{"compound": "Cs2NiBrCl5", "space_group": "I4mm, tetragonal", "method": "LDA", "elastic stiffness constant C13 [GPa]": 14.77, "elastic stiffness constant C33 [GPa]": 23.72, "elastic stiffness constant C44 [GPa]": 11.46, "median optical transition energy [eV]": 3.517, "ν (Hill average)": 0.292}
{"compound": "barium zincate", "space_group": "Pnma, orthorhombic", "system": "(100) surface, film 9.0 angstroms in thickness", "method": "PBEsol+D3(BJ)", "IP [eV]": 2.54}
{"compound": "cadmium bromide", "system": "substitutional Zn on the Cd site (Zn_Cd) in a sheet, substituted fraction x = 1/12", "method": "HSE06", "IP [eV]": 8.08}
{"compound": "γ′-Ni3Al", "space_group": "Pm-3m", "method": "r2SCAN", "remark": "doubtful: it includes the strain energy of another functional's geometry", "formation energy per atom [eV per atom]": -0.43, "measured": "formation enthalpy = -153.1 kJ/mol"}
{"compound": "BaWFeP2", "space_group": "I-4m2, tetragonal", "system": "(100) surface, film 3.8 angstroms in thickness", "method": "PBEsol+SOC", "surface energy σ [J/m2]": 1.45}
{"compound": "YNiAu", "space_group": "P21/c, monoclinic", "system": "(001) surface, film 13.7 angstroms in thickness", "method": "rVV10", "WF [eV]": 4.09}
{"compound": "YZrZn2", "space_group": "Fm-3m, cubic", "system": "(110) surface, film 7.2 angstroms in thickness", "method": "r2SCAN", "density of electronic states g(E) within roughly 0.2 eV on either side of the Fermi level [states/eV per atom]": 1.009}
{"compound": "scheelite-type zirconium germanate", "system": "substitutional Bi on the Zr site (Bi_Zr), 25% Bi-doped", "method": "r2SCAN", "unit-cell parameter a [Å]": 4.905, "unit-cell parameter c [Å]": 10.78, "mean distance between the dopant and its 8 nearest neighbours [Å]": 2.319, "volumetric strain based on volume per atom [%]": 3.116}
{"compound": "palladium tetrafluoride", "space_group": "I41md, tetragonal", "method": "r2SCAN", "formation energy per atom [eV per atom]": -1.36}
{"compound": "HfZrS2Te2", "system": "substitutional Bi on the Te site (Bi_Te) (next to 2 Hf and 1 Zr) in a sheet, 12.5% Bi-doped", "method": "PBEsol", "WF [eV]": 4.96}
{"compound": "MgPbSSe", "space_group": "P-6m2, hexagonal", "method": "HSE06", "computed largest gap near E_F [eV]": 1.218, "computed E_gap (HOMO-LUMO) [eV]": 1.218}
{"compound": "theta-alumina", "space_group": "C2/m, monoclinic", "system": "(100) surface, film 5.7 angstroms in thickness", "method": "LDA", "IP [eV]": 7.24}
{"compound": "RuNi3Si4", "space_group": "R3, rhombohedral", "system": "substitutional Ge on the Si site (Ge_Si) (next to 6 Ni, 1 Ru and 6 Si), substituted fraction x = 1/16", "method": "PBEsol", "substitutional energy [eV]": 0.69}
{"compound": "Hf3ZrN", "space_group": "Pm-3m, cubic", "system": "substitutional C on the N site (C_N), substituted fraction x = 1/8", "method": "r2SCAN", "unit-cell parameter a [Å]": 4.517, "mean distance between the dopant and its 6 nearest neighbours [Å]": 2.280, "volumetric strain based on volume per atom [%]": 0.510}
{"compound": "In4Ga4Se7Te", "space_group": "Pm, monoclinic", "system": "substitutional Pb on the In site (Pb_In) (site 1 of 4), 25% Pb-doped", "method": "r2SCAN+rVV10", "computed largest gap near E_F [eV]": 0.269, "computed E_gap (HOMO-LUMO) [eV]": 0.000}
{"compound": "Heusler YCu2In", "space_group": "Fm-3m", "method": "HSE06", "density of electronic states g(E) within roughly 0.2 eV on either side of the Fermi level [states/eV per atom]": 0.266, "average Fermi velocity [10⁵ m/s]": 8.180}
{"compound": "In8As2PSb5", "space_group": "Cm", "method": "N12", "formation energy per atom [eV per atom]": -0.06}
{"compound": "Zr4CuGa", "space_group": "I422, tetragonal", "system": "neutral Ga-on-Zr antisite defect (Ga_Zr), 24-atom cell, μ_i = μ_i(pure element)", "method": "HSE06", "remark": "doubtful: it includes the strain energy of another functional's geometry", "defect formation enthalpy ΔH_f [eV]": 0.16}
{"compound": "TiTaC", "space_group": "P3m1, trigonal", "system": "neutral C vacancy defect (Vac_C), calculated in a cell of 27 atoms", "method": "LDA", "density of electronic states g(E) within roughly 0.4 eV on either side of the Fermi level [states/eV per atom]": 0.765}
{"compound": "Ga7P2As5", "space_group": "I-4m2, tetragonal", "system": "neutral Ga-on-P antisite defect (Ga_P), calculated in a cell of 28 atoms", "method": "r2SCAN+D3(BJ)-ATM", "computed largest gap near E_F [eV]": 0.847, "computed E_gap (HOMO-LUMO) [eV]": 0.000}
{"compound": "SnZnSSe", "system": "substitutional Ga on the Zn site (Ga_Zn) in a sheet, substituted fraction x = 1/9", "method": "r2SCAN", "total spin magnetic moment of the cell [μB]": 1, "largest atomic spin magnetic moment [μB]": 0.064}
{"compound": "CoCuSn6", "space_group": "R-3, rhombohedral", "method": "PBEsol", "density of electronic states g(E) within roughly 0.2 eV on either side of the Fermi level [states/eV per atom]": 0.567}
{"compound": "CoNiAs", "space_group": "P-62m", "system": "(10-10) surface, 20.8 Å film", "method": "HSE06", "density of electronic states g(E) within roughly 0.2 eV on either side of the Fermi level [states/eV per atom]": 0.346}
{"compound": "Mn2Co2SiGe", "space_group": "P-6m2", "system": "(11-20) surface, 4.0 Å film", "method": "HSE06", "remark": "doubtful: it includes the strain energy of another functional's geometry", "surface energy σ [J/m2]": 1.26}